DFT results

InAu6 in P4/mmm, Mg(In), 1 of 4 replaced by MS0 (remark: doubtful: it includes the strain energy of another functional's geometry) -> ΔE_sub -1.4 eV
Ga3Mg in Pm-3m, Si(Ga), 1 of 24 replaced by DFT-r2SCAN -> ΔE_sub 0.7 eV
LiSeAsS in Cm, Ge substituting for As, 1 in 8 by WC (remark: doubtful: it includes the strain energy of another functional's geometry) -> ΔE_sub -0.1 eV
In3Ni2 in P-3m1, Ir(In) (6-fold site), 1 of 18 replaced by DFT-PBEsol (remark: doubtful) -> ΔE_sub 1.5 eV
AlGa5P6 in Pmm2, Si(P) (site 1 of 4), 1 of 12 replaced by DFT-HSE06 -> ΔE_sub 2.7 eV
V6GeSb in Pm-3, Si(Ge), 1 of 4 replaced by AM05 (remark: doubtful: it includes the strain energy of another functional's geometry) -> ΔE_sub -0.6 eV
body-centered cubic elemental tantalum, Sc(Ta), 1 of 32 replaced by r2SCAN+SOC (remark: doubtful: it includes the strain energy of another functional's geometry) -> ΔE_sub 0.9 eV
silver vanadium trioxide in P1, Au(Ag) (site 2 of 4), 1 of 8 replaced by DFT-r2SCAN -> ΔE_sub 1.1 eV
Ag3TeSe3Br in R3m, Sb(Se), 1 of 12 replaced by DFT-r2SCAN -> ΔE_sub 1.0 eV
MgAgZn in P-6m2, Cd substituting for Zn, 1 in 12 by BEEF-vdW (remark: doubtful: it includes the strain energy of another functional's geometry) -> ΔE_sub 0.2 eV
YSc4Ir5 in P4/mmm, Mg substituting for Sc (8-fold site), 1 in 16 by DFT-r2SCAN -> ΔE_sub 1.3 eV
ThSi2-type YSi2 in I41/amd, Re substituting for Si, 1 in 20 by DFT (LDA) (remark: doubtful: it includes the strain energy of another functional's geometry) -> ΔE_sub 0.5 eV
AlNb2C MAX phase, Sb(Al), 1 of 8 replaced by DFT-HSE06 (remark: doubtful) -> ΔE_sub 0.6 eV
Ti3IrCo2 in P-3m1, Mn substituting for Co (site 2 of 3), 1 in 12 by DFT-PBEsol -> ΔE_sub -0.2 eV
Mg4RhGa in I4/mcm, Pb substituting for Ga, 1 in 4 by TPSS (remark: doubtful: it includes the strain energy of another functional's geometry) -> ΔE_sub 0.7 eV
HfSnPtS6 in P3m1, Ti substituting for Sn, 1 in 4 by rVV10 -> ΔE_sub -2.3 eV
15R-carborundum, Ru(Si) (site 2 of 5), 1 of 20 replaced by DFT-r2SCAN -> ΔE_sub 4.1 eV
Sr3B2O6 in R-3c, Ge(B), 1 of 8 replaced by DFT-r2SCAN -> ΔE_sub 4.3 eV
Sn4CuAu3 in P-3m1, Sb(Sn) (site 1 of 4), 1 of 24 replaced by DFT (LDA) (remark: doubtful: it includes the strain energy of another functional's geometry) -> ΔE_sub 0.3 eV
H-type lanthanum pyrosilicate, Y(La) (site 1 of 4), 1 of 8 replaced by DFT-HSE06 -> ΔE_sub 0.4 eV
Al3Cu3Ni2 in P-62m, Zn(Al), 1 of 9 replaced by DFT-r2SCAN -> ΔE_sub 0.7 eV
ordered Ga0.5Al0.5Sb in I-42d, B(Al), 1 of 10 replaced by DFT-PBEsol -> ΔE_sub 1.6 eV
Bi3Sb3Se2Te7 in P3m1, Br(Te) (site 7 of 7), 1 of 21 replaced by DFT (LDA) -> ΔE_sub -0.9 eV
LiNbO3-type ZnSnO3 in R3c, Pd substituting for Sn, 1 in 8 by DFT-PBEsol -> ΔE_sub 4.2 eV